DFT results

Task: estimate the HSE06 on r2SCAN geometries result for an H atom (neighbours Ga at 1.67 Å (which has 4 O), In at 2.03 Å (4 O); nearest O at 2.35 and 2.36 Å) at an O vacancy with one H 2.1 Å away (charge -1; as H on metal; the missing O was bonded to 1 In and 2 Ga; the metals nearest to the vacant site are Ga at 1.4 Å, In at 1.7 Å, Ga at 2.5 Å, Ga at 3.4 Å and Ga at 3.4 Å) in amorphous In-Ga mixed oxide with a molar In-to-Ga ratio of 1:1 (remark: such values missed their lab check, which had only other elements; a learned potential made the glass; the structure isn't a minimum in HSE06; metals trap two of the electrons, and in HSE06 such forms are almost never as stable as charge +1).
Answer: C_Q (e²qQ/h) of ²H 0.046 MHz and quadrupolar asymmetry 0.69